Compound & Space group & Case & Method & Remark & Electron affinity [eV] \\
\hline
(100)-oriented tetragonal BaOSb₂Sr₃ surface & #107 & 9.9 Å slab & PBEsol & - & 2.13 \\
LiCl & P63/mmc & (10-10) surface, 12.3 Å film & SCAN & - & 1.45 \\
(010)-oriented monoclinic Ba₂Br₂CN₂ surface & #12 & 6.9 Å slab & r²SCAN & - & 1.25 \\
BaCaCdPAs & Cmc21 & (110) surface, 12.7 Å film & PBEsol & - & 2.11 \\
In₈S₃Se₃Te₂ & - & Se_In⁰ (site 7 of 8) in a sheet, 32-atom supercell & r²SCAN & doubtful: the cell, or its vacuum, may be too small for this result & 4.53 \\
(100)-oriented stannite CdCu₂SiTe₄ surface & - & 12.2 Å slab & HSE06 & - & 4.70 \\
CuCdGaS3 & Cm & (010) surface, 7.7 Å film & PBEsol & - & 4.01 \\
trigonal lanthanum lutetium oxide (LaLuO₃) & #156 & (112̄0)-oriented surface, 7.5 Å slab & PBEsol & - & 1.37 \\